DFT results

the aqueous cleavage of the Si-C bond of SiF3-C6H5 (a cluster model of a low-k film, as made or after a plasma) by water (3 further explicit waters, in pure water, associative path) was studied in r2SCAN-D4/SMD//B3LYP-D4 (remark: this method missed its lab check), where its activation free energy at 25 °C (largest rise from the reactants or any earlier minimum) equals 99.1 kJ/mol and its log10 of the pseudo-first-order Eyring rate constant per bond in s⁻¹ at 25 °C in pure water equals -4.6.
the cleavage of the Si–N bond of the silicon nitride cluster model Si(OH)₃-NHSi(NH₂)₃ by HF in aqueous solution (explicit solvation by 3 further H2O, 1 mol dm⁻³ etchant, by an associative mechanism) was studied in r2SCAN-D4/SMD//B3LYP-D4 (remark: this method missed its lab check; ωB97M-V's Si-N barriers are far below those from measured etch rates), where its activation free energy at 25 °C (largest rise from the reactants or any earlier minimum) equals 48.4 kJ/mol and its log10 of the pseudo-first-order Eyring rate constant per bond in s⁻¹ at 25 °C and 1 mol/L etchant equals 4.3.
the aqueous oxidation of the Si-Si bond of SiH(SiH3)F-SiH3 (a cluster model of silicon) by ClO⁻ (3 further explicit waters, etchant at 1 mol/L, multistep oxidation) was studied in r2SCAN-D4/SMD//B3LYP-D4 (remark: this method missed its lab check; only the oxidant's O transfer was searched, and its Cl transfer may be much faster), where its activation free energy at 25 °C (largest rise from the reactants or any earlier minimum) equals 34.5 kJ/mol and its log10 of the pseudo-first-order Eyring rate constant per bond in s⁻¹ at 25 °C and 1 mol/L etchant equals 6.8.
Si–Ge bond cleavage in SiH₃-GeH₃ (SiGe cluster model) by OH⁻ and N(CH₃)₄⁺ in aqueous solution (1 M pre-complexed etchant, +3 explicit H2O, associative route) was studied in r2SCAN-D4/SMD//B3LYP-D4 (remark: this method missed its lab check; ωB97M-V's barriers for Ge and SiGe are far above those from measured etch rates), where its activation free energy at 25 °C (largest rise from the reactants or any earlier minimum) equals 47.4 kJ/mol and its log10 of the Eyring rate constant per bond (s⁻¹) at 25 °C and 1 M preassociated etchant equals 4.5.
Within r2SCAN-D4/SMD//B3LYP-D4, the aqueous cleavage of the Si-Sb bond of SiF3-SbH2 (a cluster model of antimony-doped silicon) by F⁻ (3 further explicit waters, etchant at 1 mol/L, an alternative to the lowest path found, associative path) (remark: this method missed its lab check; rough, as a constrained structure stands in for a saddle) is found to have an activation free energy at 25 °C (largest rise from the reactants or any earlier minimum) of 32.1 kJ/mol.
aqueous Si–N cleavage of the Si(NHSiH₃)₂F-NHSiH₃ cluster model of SiN_x with water as the reactant and HF as the promoter (explicit solvation by 3 further H2O, 1 mol dm⁻³ etchant, by an associative mechanism) was studied in ωB97M-V/SMD//B3LYP-D4 (remark: this method missed its lab check; another of the molecules may react from a side branch more easily; ωB97M-V's Si-N barriers are far below those from measured etch rates), where its activation free energy at 25 °C (largest rise from the reactants or any earlier minimum) equals 58.5 kJ/mol and its log10 of the pseudo-first-order Eyring rate constant per bond in s⁻¹ at 25 °C and 1 mol/L etchant equals 2.5.
Within PBE0-D3(BJ)/SMD//B3LYP-D4, aqueous-phase Ge–O bond scission by HF + H₃O⁺ in the SiGe model cluster GeH(SiH₃)₂-OH (1 M pre-complexed etchant, +3 explicit H2O, associative route) (remark: this method missed its lab check; rough, as its top isn't a saddle) is found to have an activation free energy at 25 °C (largest rise from the reactants or any earlier minimum) of 17.3 kJ/mol and a log10 of the Eyring rate constant per bond (s⁻¹) at 25 °C and 1 M preassociated etchant of 9.8.
Within ωB97M-V/C-PCM//B3LYP-D4, the attack of HF₂⁻ on Si(CH₂Cl)(CH₃)₂-OSiH₃ (a cluster representing a silylated oxide or low-κ dielectric film) that breaks the Si–O bond in water (explicit solvation by 3 further H2O, 1 mol dm⁻³ etchant, by an associative mechanism) (remark: this method missed its lab check) is found to have an activation free energy at 25 °C (largest rise from the reactants or any earlier minimum) of 81.1 kJ/mol and a log10 of the pseudo-first-order Eyring rate constant per bond in s⁻¹ at 25 °C and 1 mol/L etchant of -1.4.
the aqueous cleavage of the Si-C bond of Si(OH)-CH2 at a corner of the cage Si4(CH2)6, whose other corners bear H (a cluster model of SiC) by water (3 further explicit waters, in pure water, a second alternative to the lowest path found, direct path with no adduct) was studied in ωB97M-V/C-PCM//B3LYP-D4 (remark: this method missed its lab check), where its activation free energy at 25 °C (largest rise from the reactants or any earlier minimum) equals 228.6 kJ/mol.
Within LC-ωPBE-D3(BJ)/SMD//B3LYP-D4, Hf–O bond cleavage in Hf(OH)₃-OHf(OH)₃ (a cluster model of HfO₂) by HF in aqueous solution (explicit solvation +1 H₂O, etchant 1 mol·L⁻¹, initial binding of the incoming group at the metal) (remark: this method missed its lab check; the metal has fewer neighbors than in many solids, so may react far more easily than its film; the metal may hold too few waters; ωB97M-V's barriers on metals are below measured ones; forms with a further bridge, which can be much lower, were left out) is found to have an activation free energy at 25 °C (largest rise from the reactants or any earlier minimum) of 66.7 kJ/mol and a log10 of the pseudo-first-order Eyring rate constant per bond in s⁻¹ at 25 °C and 1 mol/L etchant of 1.1.
Within PBE0-D3(BJ)/SMD//B3LYP-D4, Ta–O bond cleavage in TaO(OH)₂-OTaO(OH)₂ (a cluster model of Ta₂O₅) by HF in aqueous solution (2 additional explicit H₂O, etchant at 1 mol L⁻¹, path starting with binding of the new group at the metal center) (remark: this method missed its lab check; the vibrations don't confirm a saddle; the metal has fewer neighbors than in many solids, so may react far more easily than its film; the metal may hold too few waters; ωB97M-V's barriers on metals are below measured ones; forms with a further bridge, which can be much lower, were left out) is found to have an activation free energy at 25 °C (largest rise from the reactants or any earlier minimum) of 62.1 kJ/mol and a log10 of the pseudo-first-order Eyring rate constant per bond in s⁻¹ at 25 °C and 1 mol/L etchant of 1.9.
Within r2SCAN-D4/SMD//B3LYP-D4, the aqueous cleavage of the Si-O bond of SiF3-OAl(OH)3⁻ (a cluster model of a silicate of Al) by water (helped by H3PO4) (3 further explicit waters, etchant at 1 mol/L, an alternative to the lowest path found, associative path) (remark: this method missed its lab check; the metal has fewer neighbors than in many solids, so may react far more easily than its film; the metal may hold too few waters; forms with a further bridge, which can be much lower, were left out) is found to have an activation free energy at 25 °C (largest rise from the reactants or any earlier minimum) of 42.9 kJ/mol.